First-principles data

We ran LDA on Y2Ag2Ga3 (C2/m) (remark: doubtful: it includes the strain energy of another functional's geometry) and found that its enthalpy of formation is -0.50 eV per atom.
We ran WC on MnNi₂Zn (I4/mmm, No. 139) (remark: doubtful: it includes the strain energy of another functional's geometry) and found that its enthalpy of formation is -0.18 eV per atom.
We ran rVV10 on CuAlTe₂ (copper aluminum telluride) (Pm, No. 6) and found that its enthalpy of formation is -0.25 eV per atom.
We ran MACE-MPA-0 (machine-learned potential) on Nb₃Co₄Ge₄ (Immm, No. 71) and found that its enthalpy of formation is -0.36 eV per atom.
When Nb₅Ir₄Rh (P4/mmm, No. 123) is calculated with r2SCAN, the enthalpy of formation is -0.56 eV per atom.
We ran PBEsol on CoPt₃ (Pmmm, No. 47) and found that its enthalpy of formation is -0.03 eV per atom.
When LaPtAu₃ (Imm2, No. 44) is calculated with PBEsol, the enthalpy of formation is -0.53 eV per atom.
When K4ZnAsP (R3m) is calculated with MACE-MPA-0 (machine-learned potential), the enthalpy of formation is -0.43 eV per atom.
We ran LDA on CuBiSeTe (R3̄m, No. 166) (remark: doubtful: it includes the strain energy of another functional's geometry) and found that its enthalpy of formation is -0.08 eV per atom.
We ran PBEsol on Sc₆Ni₃PtCu₆ (P6̄, No. 174) and found that its enthalpy of formation is -0.38 eV per atom.
When Ca₅Ir₃S₉O₃ (P6̄2m, No. 189) is calculated with vdW-DF-cx (remark: doubtful: it includes the strain energy of another functional's geometry), the enthalpy of formation is -1.34 eV per atom.
When RuAsSe (P2₁, No. 4) is calculated with PET-OMat-S (machine-learned potential), the enthalpy of formation is -0.41 eV per atom.
We ran LDA on RuAl2 (Fddd) (remark: doubtful: it includes the strain energy of another functional's geometry) and found that its enthalpy of formation is -0.70 eV per atom.
When Au₄Ag₃Cd₂ (C2/m, No. 12) is calculated with PBEsol, the enthalpy of formation is -0.13 eV per atom.
When Ta2CoIrGe2 (Pmc21) is calculated with PET-OMat-S (machine-learned potential), the enthalpy of formation is -0.43 eV per atom.
When ZrNbNiSi2 (C2/m) is calculated with PBEsol, the enthalpy of formation is -0.89 eV per atom.